First-principles data

Mn5Si3-type Zr₅Si₃ (No. 193) by r²SCAN -> H₂ uptake by weight in the first reaction step 0.19 %